DFT results

When S incorporated on the P sublattice in indium phosphide InP is calculated with HSE06 hybrid DFT (remark: further charges may be stable), the transition level ε(+/0) measured down from the CBM is 0.00 eV. When InP (F-43m) is measured, the defect level below the conduction band is 7 meV, or 0.007 eV (for S, donor).

When As on C's site in 3C-SiC (F-43m) is calculated with HSE06 hybrid DFT (remark: further charges may be stable), the transition level ε(+/0) measured down from the CBM is 0.04 eV. Experimentally, SiC (4H, P63mc) has a defect level below the conduction band of 67 meV (for As, donor, hexagonal site, Hall effect).